formula; symmetry; theory; formation energy [eV/atom]
Hf2Ti3SiCN3; Imm2; DFT (PBEsol); -1.27
tetragonal LLTO (LiLaTi2O6); -; DFT (PBEsol); -3.12
La2TiVO6; P4/mmm, #123; DFT (PBE); -3.03
Ti2Nb; P-3m1, #164; PET-OMat-S (machine-learned potential); 0.10